Simulation summary

| Crystal | Space group | Case | Theory | Remark | Energy relative to the Pmn21 order [meV/atom] |
|---|---|---|---|---|---|
| monoclinic SnSSe | Pm, no. 6 | - | rev-vdW-DF2 | - | 4.985 |
| Pb3SnS4 | P4/mmm | Pm-3m order | MACE-MPA-0 (machine-learned potential) | doubtful: the cells may differ in a second way, such as a distortion that only some of them made, so their differences needn't come from the stated change | 5.566 |
| monoclinic Zn₄SSe₃ | Pc, no. 7 | - | DFT-LDA | doubtful: it includes the strain energy of another functional's geometry | 2.172 |
| monoclinic Cd₄S₃Se | Pc, no. 7 | - | r²SCAN0 | doubtful: it includes the strain energy of another functional's geometry | 1.205 |